Simulation summary

Q: What does WC give for HfVGe [P4/nmm]?
A: The calculated energy gap is 0.0 eV.